DFT results

monoclinic Ti5MoC6 (C2/m, no. 12) by r²SCAN → formation energy from the elements -0.9 eV/atom
GdScO3 (Cmcm) by r²SCAN → density ρ 6.81 g/cm³, crystal binding energy relative to isolated atoms 7.06 eV/atom [observed: GdScO3 (perovskite, Pnma): density = 6.638 g/cm³ (from unit-cell volume)]
orthorhombic Mn3Al2B3 (Cmcm, no. 63), double counting: fixed, bands: pbesol, kelvin: 600 by PBEsol+DMFT at 600 K with a fixed double counting → magnetic-ion contribution to the states at the poorer edge of the DMFT gap (0 if there is no gap or a wide band sets it) 0.00 %
orthorhombic Li2Co2(SO4)3 (Pbcn, no. 60) by r2SCAN+U → max. atomic moment 2.64 μ_B, magnetic polarization J 0.00 T, ferromagnetic stabilization energy relative to the lowest competing magnetic order -3 meV per magnetic atom
trigonal Cu3Ga2Sb3 (P3, no. 143) by r2SCAN+rVV10 → density ρ 6.61 g/cm³, energy above the convex hull of competing phases 29 meV/atom, crystal binding energy relative to isolated atoms 3.44 eV/atom, density of states at the Fermi level 0.21 per eV per atom
Ni2SiO4 (Pnma) by r2SCAN+U → density ρ 4.89 g/cm³, energy above the convex hull of competing phases -8 meV/atom [observed: density = 4.921 g/cm³ (olivine, X-ray cell)]
CoPd5Te (P4/mmm) by r²SCAN → magnetic moment per atom 0.0 μB per atom
trigonal AcMgAgBiAs(01-12) surface (P3m1, no. 156) by r2SCAN+rVV10 → surface energy 0.7 J/m^2
tetragonal BaAg2O2 (I41/amd, no. 141) by HSE → theoretical lowest direct bandgap 3.06 eV
Gd3Al5O12 (P-3m1) by HSE → theoretical lowest direct bandgap 5.33 eV [observed: Gd3Al5O12 (garnet, Ia-3d): optical gap = 5.87 eV (UV/vis absorption)]
Ti2Ni3Bi3 (C2/m) by r2SCAN+rVV10 (remark: the magnetic order is undecided) → max. atomic moment 0.30 μ_B, magnetic polarization J 0.01 T, absolute value of the spin polarization at EF 25 %, ferromagnetic stabilization energy relative to the lowest competing magnetic order 0.0 meV per magnetic atom
orthorhombic NbCrPt5 (Amm2, no. 38) by r²SCAN → max. atomic moment 3.05 μ_B, magnetic polarization J 0.02 T, absolute value of the spin polarization at EF 11 %, ferromagnetic stabilization energy relative to the lowest competing magnetic order -356 meV per magnetic atom
tetragonal LiGa2AsSe2 (I-4m2, no. 119) by r²SCAN → mean atomic volume 23 Å3/atom
Y2RuO5 (P21/c) by r²SCAN → formation energy from the elements -2.8 eV/atom
Ca2MgMn2P2O2 (I4/mmm) by r²SCAN → magnetic moment per atom 1.0 μB per atom
AlB2-type TaB2 (P6/mmm), (10-11) surface by r²SCAN → WF 4.4 eV [observed: TaB2 (P6/mmm): work function = 4.09 eV (298 K)]